compound & space group & case & functional & result \\
\hline
Ba₂Fe₃PdAs₄ & Ibam & - & r2SCAN & bulk modulus B0 61 GPa \\
Zr₂MnB₆ & Pbam & - & r2SCAN & calculated VBM–CBM gap 0.00 eV \\
TiVTe2 & P63/mmc & - & r2SCAN+rVV10 & formation energy -0.64 eV/atom \\
Zr₃B₂ & P4/mbm & - & r2SCAN & D_calc 6.44 g/cm³; decomposition energy ΔEd (compound minus competing phases) 154 meV atom⁻¹; E_coh 6.37 eV/atom; N(EF) 0.69 per eV per atom \\
Al3B7O12N2 & P3m1 & - & r2SCAN & atomic volume 8.0 Å³ per atom \\
Cr3Mn2 & I4/mmm & (107) surface & r2SCAN+rVV10 & E_vac − EF 4.50 eV \\
Na₄Li₂Co₂O₅ & P4₂/mnm & - & r2SCAN+U & atomic volume 13.4 Å³ per atom \\
RbCuCoO₂ & P2/c & - & r2SCAN+U & atomic volume 16.3 Å³ per atom \\
NaTiVN₃ & Pc & double counting: fixed, bands: r2scan, kelvin: 600 & r2SCAN+DMFT at 600 K with a fixed double counting & minimum of the magnetic-ion character at the VBM and at the CBM (DMFT, 0 if gapless or if the gap is set by a wide band) 0.00 % \\
CoMoF₇ & P1̄ & - & r2SCAN+U+rVV10 & atomic volume 14.1 Å³ per atom \\
NaFe4In2SbO12 & Pmma & - & r2SCAN+U & total magnetic moment per atom 0.00 μB per atom \\
Y₂Zr₂O₂N₂I₃F & Pmmn & - & HSE06 & calculated direct band gap 2.43 eV; calculated electronic band gap Eg with SOC included 2.18 eV \\